Formula & Symmetry & System & Functional & Work function φ [eV] \\
\hline
SrNi3Ge2 & P63/mmc & (11-20) surface, no spin & r2SCAN & 3.66 \\
InSn4Bi & #12 & (310) facet & r2SCAN & 4.14 \\
Mn3Al2B2 & #10 & (001) facet & r2SCAN & 4.22 \\
ScHf2Sn & #123 & (111) facet & r2SCAN & 3.95 \\